Simulation summary

FeZrTaO6 (P4_2nm); r²SCAN+U; abs(m_spin) on Fe (SOC) 4.05 μB
BaCu (P6_3/mmc); r²SCAN+rVV10; stiffness coefficient c11 41.3 GPa; stiffness coefficient c12 14.5 GPa; stiffness coefficient c13 8.9 GPa; stiffness coefficient c33 26.3 GPa; stiffness coefficient c44 3.1 GPa